Simulation summary

| Crystal | Symmetry | System | Functional | Remark | Result |
|---|---|---|---|---|---|
| 4H-silicon carbide | P63mc | Ni interstitial, spin-polarized, total moment 2 μB at charge state +2 and 1 μB at charge state +1, not the lowest-energy structure but a metastable one at charge state +1 | HISS | such barriers missed their lab check, and real ones can be far lower | height of the crossing point above the initial-state minimum in the configuration coordinate diagram, hole capture at q = +1 0.00 eV; Marcus barrier for hole capture in charge state +1 0.01 eV |
| low quartz (silicon dioxide) | - | Al substituting for Si, total magnetic moment 1 μB for q = 0 and 0 μB for q = -1 | DD-r2SCAN | the carrier changes its orbital on the way; from an extrapolated curve; such barriers missed their lab check, and real ones can be far lower | height of the crossing point above the initial-state minimum in the configuration coordinate diagram, hole capture at q = -1 0.44 eV |
| beta-silicon nitride | P63/m | S substituting for N, N site with 3 Si ligands, mean bond length 1.73 Å, net spin moment 1 μB when the charge is 0 and 0 μB when it is -1 | HSE06 | one charge is never the lowest (negative U); from an extrapolated curve; such barriers missed their lab check, and real ones can be far lower | height of the crossing point above the initial-state minimum in the configuration coordinate diagram, hole capture at q = -1 1.63 eV |
| monoclinic hafnia | - | Sr substituting for Hf, spin-polarized, total moment 0 μB at charge state 0 and 1 μB at charge state -1, not the lowest-energy structure but a metastable one at charge state 0 | r²SCAN | one charge is never the lowest (negative U); the carrier changes its orbital on the way; the host also self-traps holes; from an extrapolated curve; such barriers missed their lab check, and real ones can be far lower | height of the crossing point above the initial-state minimum in the configuration coordinate diagram, hole capture at q = -1 0.85 eV; Marcus barrier for hole capture in charge state -1 0.96 eV |
| monoclinic InGaZnO4 (IGZO) | P2/m | S substituting for O, cation-ordered model, O sublattice site surrounded by 2 Ga + 2 Zn at 1.99 Å on average, spin moment 1 μB at charge +3 and 0 μB at charge +2, higher-energy local minimum at charge +3 | HISS | one charge is never the lowest (negative U); an unsure charge correction; such barriers missed their lab check, and real ones can be far lower | classical electron-capture energy barrier from the crossing of the configuration-coordinate curves, initial charge +3 1.85 eV; Marcus activation energy for electron capture by the defect in charge state +3 1.39 eV; height of the crossing point above the initial-state minimum in the configuration coordinate diagram, hole capture at q = +2 0.07 eV; Marcus barrier for hole capture in charge state +2 0.07 eV |
| diamond cubic silicon | - | substitutional Mg impurity, total magnetic moment 1 μB for q = -1 and 0 μB for q = -2 | DD-r2SCAN | the carrier changes its orbital on the way; such barriers missed their lab check, and real ones can be far lower | classical electron-capture energy barrier from the crossing of the configuration-coordinate curves, initial charge -1 0.08 eV; Marcus activation energy for electron capture by the defect in charge state -1 0.09 eV; Marcus barrier for hole capture in charge state -2 0.73 eV |
| wurtzite gallium(III) nitride | P63mc | Ag substituting for Ga, total magnetic moment 2 μB for q = 0 and 1 μB for q = -1 | HSE06 | from an extrapolated curve; such barriers missed their lab check, and real ones can be far lower | classical electron-capture energy barrier from the crossing of the configuration-coordinate curves, initial charge 0 1.43 eV; height of the crossing point above the initial-state minimum in the configuration coordinate diagram, hole capture at q = -1 0.50 eV |